Simulation summary

DFT-r2SCAN run on LiHS (Pmc21), Br substituting for S (site 1 of 2), 1 in 8 finished: net magnetic moment of the simulation cell (spin only) = 1 Bohr magnetons, largest on-site spin moment = 0.345 Bohr magnetons
SevenNet-l3i5 (machine-learned potential) run on BP(11-20) slab (R-3m), slab thickness = 9.7 Å finished: surface energy per unit area = 1.58 J/m2
LDA (VWN) run on Ti3Sn (Cmcm), (001) surface, 9.5 Å film finished: calculated energy band gap = 0.00 eV
DFT-PBE run on Al, film with its surfaces parallel to the (111) planes, approx. thickness 12 Å, Ti instead of the outermost Al finished: net spin moment = 0.45 μB/atom